According to r2SCAN+rVV10, samarium-doped Hf₀.₅Zr₀.₅O₂ in the polar Pca2_1 phase, Sm on 18.8% of cation sites with compensating V_O on 4.69% of O sites (fully relaxed, single Hf₁₃Zr₁₃Sm₆O₆₁ SQS) (remark: the polar phase is strongly distorted; a more distorted form of the stress-free polar phase is lower) has a unit-cell volume per cation site of 35.02 Å3 and an average anion off-centering along the polar direction, relative to the fluorite sites of 0.229 Å.

According to r2SCAN+rVV10, zinc blende AlN with Be on 12.5% of the cation sites and Si on 12.5% of the cation sites (stress-free, one quasi-random Al36Be6Si6N48 cell) has a unit-cell volume per cation site of 19.81 Å3.

According to r2SCAN+rVV10, zinc blende GaN with Zr on 6.25% of the cation sites and compensating vacancies on 2.08% of the cation sites (stress-free, one quasi-random Ga44Zr3N48 cell) has a unit-cell volume per cation site of 23.11 Å3.

According to r2SCAN+rVV10, Ce-substituted Pbca Hf₀.₅Zr₀.₅O₂ (antipolar orthorhombic), Ce/(all cations) = 6.25% (Hf₁₅Zr₁₅Ce₂O₆₄ SQS supercell, one configuration, matched to the polar phase's (001) plane at 0% biaxial strain, own lowest-energy orientation) has a unit-cell volume per cation site of 33.68 Å3 and an average in-plane stress (positive = tensile, negative = compressive) of -0.5 GPa.